| compound | space group | system | functional | average outward displacement of the defect's nearest neighbors [Å] | maximum host-atom displacement [Å] |
|---|---|---|---|---|---|
| InSc4Y3N8 | R3m | neutral Sc-site vacancy (site 3 of 4), 48-atom cell | r2SCAN meta-GGA | 0.175 | 0.187 |